At the DFT-PBEsol level, Be interface diffusion at the Rh(111) ∥ α-quartz SiO<sub>2</sub>(0001) CSL interface (O-terminated) (13:4 lattice match, 13.9° rotation, strains of -1.5% and -1.5% in SiO<sub>2</sub>) (remark: the same calculation in r2SCAN missed its lab check; an idealized interface) shows a Q ∥ [-101] (incl. any defect formation) of 1.39 eV, a Q ∥ [1-21] (incl. any defect formation) of 1.39 eV, an activation energy difference relative to bulk diffusion, along the easiest direction of -1.97 eV and an effective boundary activation energy with segregation, Q<sub>gb</sub> + E<sub>seg</sub>, minus the bulk activation energy (lowest-Q direction) of -4.82 eV.

At the DFT-PBEsol level, diffusion of fluorine atoms along the Σ9 coincidence-site-lattice symmetric tilt boundary (114)[1-10] in fcc rhodium (remark: the same calculation in r2SCAN missed its lab check) shows a Q ∥ [1-10] (incl. any defect formation) of 1.12 eV, a Q ∥ [22-1] (incl. any defect formation) of 2.45 eV, an activation energy difference relative to bulk diffusion, along the easiest direction of -1.34 eV and an effective boundary activation energy with segregation, Q<sub>gb</sub> + E<sub>seg</sub>, minus the bulk activation energy (lowest-Q direction) of -2.22 eV.

At the RPBE level, grain-boundary diffusion of Zn along the (10-13)[1-210] symmetric tilt boundary of hcp Ru (remark: the same calculation in r2SCAN missed its lab check) shows a Q ∥ [1-210] (incl. any defect formation) of 2.88 eV, a Q ∥ [30-3-2] (incl. any defect formation) of 4.48 eV, an activation energy difference relative to bulk diffusion, along the easiest direction of -1.52 eV and an effective boundary activation energy with segregation, Q<sub>gb</sub> + E<sub>seg</sub>, minus the bulk activation energy (lowest-Q direction) of -2.12 eV.

At the DFT-PBEsol level, diffusion of silicon atoms along the Σ9 coincidence-site-lattice symmetric tilt boundary (221)[1-10] in fcc iridium (remark: the same calculation in r2SCAN missed its lab check) shows a Q ∥ [1-10] (incl. any defect formation) of 1.01 eV, a Q ∥ [11-4] (incl. any defect formation) of 3.17 eV, an activation energy difference relative to bulk diffusion, along the easiest direction of -2.59 eV and an effective boundary activation energy with segregation, Q<sub>gb</sub> + E<sub>seg</sub>, minus the bulk activation energy (lowest-Q direction) of -3.18 eV.